At the r²SCAN level, RuAsP (P2/m) (at 600 K) shows a frequency below which phonons contribute 50% of κL of 106 cm^-1 and a frequency below which phonons contribute 90% of κL of 234 cm^-1.
According to r2SCAN+rVV10, Bi2InK2Li (Ibam) (for T = 300 K) has a frequency below which phonons contribute 50% of κL of 23 cm^-1 and a frequency below which phonons contribute 90% of κL of 77 cm^-1.
According to r2SCAN+U, CoIn2O4 (Fd-3m) (for T = 300 K) has a frequency below which phonons contribute 50% of κL of 48 cm^-1 and a frequency below which phonons contribute 90% of κL of 130 cm^-1.
At the r²SCAN level, LiLuO8W2 (P2/c) (for T = 300 K) shows a frequency below which phonons contribute 50% of κL of 55 cm^-1 and a frequency below which phonons contribute 90% of κL of 295 cm^-1.